We ran MS2 on tetragonal ordered Mg<sub>0.5</sub>Hg<sub>0.5</sub>Se (space group P4/mmm) (remark: doubtful: it includes the strain energy of another functional's geometry) and found that its mixing energy relative to MgSe and HgSe in the Fm-3m structure is 23.89 meV per atom.